crystal	space group	functional	result
Mn₃Fe₃PdNi	Cmcm	r2SCAN meta-GGA	net magnetic moment μ 2.46 μB per atom
Sc4ZrZn5	P4/mmm	HSE06 hybrid DFT	calculated bandgap 0.00 eV